DFT results

[r2SCAN] CoGaAl2 intermetallic (Cmcm): density = 5.48 g/cm³, energy above competing phases = 98 meV/atom, cohesive energy = 3.92 eV/atom, states at Fermi level = 0.19 per eV per atom